- polar orthorhombic (Pca21) ZrO2 with Ge on 6.25% of the cation sites, (001) film at -1% biaxial strain, one quasi-random Zr30Ge2O64 cell, uniform polarization reversal with the polar and spacer layers swapping roles: r2SCAN meta-GGA (remark: not checked against measurements) switching barrier 17.6 meV per formula unit, energy of the reversed state relative to the start, with the dopants left in place 0.0 meV per formula unit, spontaneous polarization (half the charge switched along c) 44.4 μC/cm²